Calculated properties

crystal	case	method	remark	isotropic ¹³⁹La hyperfine coupling a [MHz]	axial ¹³⁹La hyperfine coupling b (A∥ = a + 2b) [MHz]
hexagonal lanthanum oxide	Cu replacing La, charge +2, spin 1, about C1 symmetry, nucleus: La with 7 O at 2.33 to 2.78 Å, 2.78 Å from the atom with the most spin, mean of 2 alike	r2SCAN on HSE06 geometries	a lower, rearranged state exists; the isotropic part lacks core polarization	-7.36	-0.64